Simulation summary

crystal, method, remark, result
Sr₂Si(100) on a Ta₂O₅(111) substrate, r2SCAN+rVV10, -, work of separation 1.63 J/m²; shortest distance across 2.36 Å; interface dipole -1.73 eV
4H-SiC(0001̄) covered by Ag₃Sb, r2SCAN meta-GGA, -, interface energy 1.88 J/m²
rhombohedral perovskite-structured LaAlO₃(101̄0) with a Zn(0001) overlayer, r2SCAN+rVV10, -, spacing 2.44 Å
GaP/Al₀.₂₅Ga₀.₇₅As₀.₁₈₇₅P₀.₈₁₂₅ on GaP(001), HSE06 with spin–orbit coupling, -, electron barrier from the first layer into the second -0.150 eV; hole barrier from the first layer into the second -0.017 eV; computed first layer's gap 2.218 eV; computed second layer's gap 2.052 eV
a-Si₀.₈B₀.₂O₀.₇₆N₀.₇₆ on top of GaN, r2SCAN with hybrid band edges, a learned potential made the glass; this method failed a lab check: barrier for electrons, electron barrier 3.245 eV
Si₀.₆₅₆₂₅Ge₀.₃₄₃₇₅/Si₀.₉₃₇₅Sn₀.₀₆₂₅ on Si(001), HSE06 with spin–orbit coupling, -, electron barrier from the first layer into the second -0.134 eV; hole barrier from the first layer into the second 0.104 eV; computed first layer's gap 0.875 eV; computed second layer's gap 0.846 eV
a-Ta₂Zr₂O₉ on top of Ge₇Sn, r2SCAN meta-GGA, a learned potential made the glass; this method failed its lab check, insulator density 6.254 g/cm³; insulator's optical permittivity 4.120
PdCoO₂(0001) on a SrAg₅(0001) substrate, r2SCAN+rVV10, -, work of separation 3.63 J/m²; shortest distance across 2.14 Å; contact potential 4.19 eV
Sr₂Nb₂O₇(010) on a ZnSe(110) substrate, r2SCAN+rVV10, -, work of separation 0.80 J/m²; shortest distance across 2.08 Å; interface dipole -1.47 eV
rock salt-structured ScN(001) with a Cr(110) overlayer, r2SCAN+rVV10, this method failed its lab check, work of separation 1.80 J/m²; work of adhesion (at most twice the metal's surface energy) 1.80 J/m²; contact angle 115 degrees
hexagonal La(0001) on a TiIr₃(100) substrate, r2SCAN+rVV10, -, work of separation 4.41 J/m²; shortest distance across 2.65 Å; contact potential -1.78 eV
ScSi(111) on an In₄Sn₃O₁₂(011̄) substrate, r2SCAN+rVV10, this method failed a lab check: work of separation, work of separation 2.12 J/m²
monolayer PtSe2 on Cu3Au(111), r2SCAN+rVV10, -, unrelaxed work of separation 0.926 J/m²; spacing 2.488 Å; work function of the contact 5.199 eV; change of vacuum level on adding the sheet -0.361 eV
"crystalline CuPt in contact with a-Al₂O₃, with 2 interfacial O atoms per nm²", r2SCAN meta-GGA, a learned potential made the glass; this method failed its lab check, effective work function 6.230 eV
AuZn on 3C-SiC(001), r2SCAN meta-GGA, -, interface energy 0.97 J/m²
LuN(100) on a MnSe(100) substrate, r2SCAN+rVV10, -, work of separation 0.82 J/m²; shortest distance across 2.02 Å; interface dipole -0.92 eV
Hf₃Al in contact with a-HfSiO₄, r2SCAN meta-GGA, a learned potential made the glass; this method failed a lab check: effective work function on HfO₂, effective work function 3.943 eV
P63/mmc SrAgP(10-10) on F-43m SiGe(110), r2SCAN+rVV10, -, work of separation 1.23 J/m²; shortest distance across 2.25 Å; interface dipole -1.44 eV
P-4m2 InGaAs2(100) [zincblende (110)] on R-3 BaSnF6(01-12), r2SCAN+rVV10, -, work of separation 0.39 J/m²; shortest distance across 2.32 Å; interface dipole 0.02 eV
Im-3m Cs(110) on Pm-3m LaZn(110), r2SCAN+rVV10, -, work of separation 0.57 J/m²; shortest distance across 3.67 Å; contact potential -1.03 eV
Fm-3m InTe(111) on I41/amd BaCu2O2(100), r2SCAN+rVV10, this method failed a lab check: work of separation, work of separation 0.72 J/m²
R3m MoS2(0001) on R-3m YOF(0001), r2SCAN+rVV10 with HSE06 band edges, -, valence offset (film less substrate) 1.72 eV; conduction offset (film less substrate) -3.52 eV
Rb₂PtS₂(011) on a Nb₂Se₉(010) substrate, r2SCAN+rVV10, -, work of separation 0.47 J/m²; shortest distance across 2.99 Å; interface dipole -2.58 eV
P2/c NiWO4(120) on Pbcm PbO(100), r2SCAN+rVV10 with HSE06 band edges, -, valence offset (film less substrate) -1.86 eV; conduction offset (film less substrate) -0.87 eV